Calculated properties

Crystal & Case & Theory & Remark & C_Q(²H) [MHz] & Quadrupole asymmetry parameter η \\
\hline
low-density amorphous InGaZnO₄ (5.53 g/cm³) & H atom (neighbours In at 1.72 Å (which has 4 O); nearest O at 2.59 and 2.73 Å) at an O vacancy holding two H (charge 0; as two H on metals; the missing O was bonded to 2 In and 1 Zn; nearest metals In at 2.0 Å, Zn at 2.1 Å, In at 2.1 Å, Zn at 3.6 Å and Zn at 3.6 Å) & r²SCAN & such values missed their lab check, which had only other elements; a learned potential made the glass & 0.062 & 0.02 \\